{"formula": "Al(N(CH3)2)(Me-amd) adsorbed on Al/Ru-terminated RuAl(110)", "case": "Me-amd: N,N'-dimethylacetamidinate", "xc": "optB88-vdW//rev-vdW-DF2", "remark": "the same calculation in rev-vdW-DF2 missed its lab check", "formation energy (against Al(s), CH4(g), NH3(g) and H2(g)) [eV]": 2.15}